DFT results

compound, symmetry, case, theory, remark, "dislocation binding energy for a Fermi level 0.51 eV above the valence band maximum, positive if attractive [eV]", "dislocation binding energy for a Fermi level 2.61 eV above the valence band maximum, positive if attractive [eV]"
silicon carbide (SiC), P63mc, "P on Si's site at the C core of the basal 90° Shockley partial, 4H polytype, Burgers vector 1/3⟨1-100⟩, line along ⟨11-20⟩, glide plane (0001), core structure: glide set, with the single-period reconstruction, one defect per 12.3 Å of line", HSE06 on r2SCAN geometries, "the same calculation in r2SCAN missed its lab check in Si; the clean core has a lower form, which was corrected for", 0.32, 0.76